First-principles data

formula	space group	case	method	remark	result
KCuSe	P63/mmc	As substituting for Se, 1 in 8	r²SCAN+D4	doubtful	net magnetic moment of the simulation cell (spin only) 0.126 μB; largest local magnetic moment (spin contribution) 0.044 μB
CdZn3Sn2O8	R-3m	neutral Zn-on-Sn antisite, 28-atom cell	r²SCAN	-	net magnetic moment of the simulation cell (spin only) 2 μB; largest local magnetic moment (spin contribution) 0.377 μB
InGaF₆	R-3, rhombohedral	Cd_In center, sublattice concentration 1/4	LDA	-	net magnetic moment of the simulation cell (spin only) 1 μB; largest local magnetic moment (spin contribution) 0.169 μB
2H-CuAlO2	P63/mmc	P substituting for Cu, 1 in 8	r²SCAN	doubtful: the moment doesn't fit the electron count, so bands are partly filled on this k-mesh	net magnetic moment of the simulation cell (spin only) 0.875 μB; largest local magnetic moment (spin contribution) 0.176 μB
BaSrPBr	R3m, rhombohedral	neutral V_Sr center, 28-atom host supercell	PBEsol+D3	-	net magnetic moment of the simulation cell (spin only) 2 μB; largest local magnetic moment (spin contribution) 0.520 μB
MgCoF₅	C2/c, monoclinic	Sb_Mg center, sublattice concentration 1/8	PBEsol	not the ground state	net magnetic moment of the simulation cell (spin only) 31 μB; largest local magnetic moment (spin contribution) 3.021 μB
K₂Sn₂S₅	C2/c, monoclinic	Cl_S center (site 1 of 3), sublattice concentration 1/20	PBEsol	doubtful: the moment doesn't fit the electron count, so bands are partly filled on this k-mesh	net magnetic moment of the simulation cell (spin only) 0.889 μB; largest local magnetic moment (spin contribution) 0.086 μB
NaSr₂RuO₆	P2₁/c, monoclinic	neutral V_Ru center, 40-atom host supercell	PBEsol	-	net magnetic moment of the simulation cell (spin only) 4 μB; largest local magnetic moment (spin contribution) 0.713 μB
ZnGeN2	R3m	neutral Ge vacancy, 28-atom cell	optB88-vdW	doubtful: the moment doesn't fit the electron count, so bands are partly filled on this k-mesh	net magnetic moment of the simulation cell (spin only) 1.778 μB; largest local magnetic moment (spin contribution) 0.730 μB
LiLuC₂O₆	R-3, rhombohedral	Ti_Lu center, sublattice concentration 1/4	r²SCAN+rVV10	-	net magnetic moment of the simulation cell (spin only) 1 μB; largest local magnetic moment (spin contribution) 0.805 μB
GaAl₅P₄As₂	Cm, monoclinic	Ge_P center (site 4 of 4), sublattice concentration 1/12	r²SCAN	doubtful	net magnetic moment of the simulation cell (spin only) 0.499 μB; largest local magnetic moment (spin contribution) 0.099 μB
LiRuPb₂O₆	P2₁/c, monoclinic	N_O center (site 3 of 3), sublattice concentration 1/24	HISS	-	net magnetic moment of the simulation cell (spin only) 6.147 μB; largest local magnetic moment (spin contribution) 1.723 μB
In₂Ga₄Te₅Se	-	Sb_Te center (site 3 of 5) in a sheet, sublattice concentration 1/15	r²SCAN+D4	doubtful	net magnetic moment of the simulation cell (spin only) 0.500 μB; largest local magnetic moment (spin contribution) 0.137 μB
antiperovskite Sr₃SnO	Pm-3m, cubic	Se_Sn center, sublattice concentration 1/8	r²SCAN	-	net magnetic moment of the simulation cell (spin only) 0.000 μB; largest local magnetic moment (spin contribution) 0.000 μB
La₂FePdO₆	R-3, rhombohedral	neutral Fe_La center, 30-atom host supercell	HSE12s	not the ground state	net magnetic moment of the simulation cell (spin only) 17 μB; largest local magnetic moment (spin contribution) 4.294 μB
CsAgZrF₆	P312, trigonal	neutral V_F center, 54-atom host supercell	r²SCAN	-	net magnetic moment of the simulation cell (spin only) 1 μB; largest local magnetic moment (spin contribution) 0.134 μB
ScAl₂N₃	I-4m2, tetragonal	Sn_Al center, sublattice concentration 1/10	optB88-vdW	doubtful	net magnetic moment of the simulation cell (spin only) 0.404 μB; largest local magnetic moment (spin contribution) 0.034 μB
Fr₂NaFeCl₆	Fm-3m, cubic	neutral Oᵢ center, 30-atom host supercell	r²SCAN	-	net magnetic moment of the simulation cell (spin only) 17 μB; largest local magnetic moment (spin contribution) 4.072 μB
Rb₂PdH₆	Fm-3m, cubic	Ba_Rb center, sublattice concentration 1/8	DSH	doubtful	net magnetic moment of the simulation cell (spin only) 0.250 μB; largest local magnetic moment (spin contribution) 0.017 μB
palmierite-type Sr₃V₂O₈	-	Ni_V center, sublattice concentration 1/4	r²SCAN+rVV10	-	net magnetic moment of the simulation cell (spin only) 5 μB; largest local magnetic moment (spin contribution) 2.183 μB
Sc₄AlN₅	I4/m, tetragonal	neutral V_Sc center, 30-atom host supercell	PBEsol	doubtful	net magnetic moment of the simulation cell (spin only) 1.016 μB
cubic ZrV₂O₇	Pa-3, cubic	Lu_Zr center, sublattice concentration 1/4	r²SCAN+rVV10	-	net magnetic moment of the simulation cell (spin only) 1 μB; largest local magnetic moment (spin contribution) 0.062 μB
KClF6	R-3	Se substituting for Cl, 1 in 4	LDA	-	net magnetic moment of the simulation cell (spin only) 1 μB; largest local magnetic moment (spin contribution) 0.184 μB
VTaO₄	P2/c, monoclinic	neutral Oᵢ center, 24-atom host supercell	MS-PBEl	-	net magnetic moment of the simulation cell (spin only) 6 μB; largest local magnetic moment (spin contribution) 1.766 μB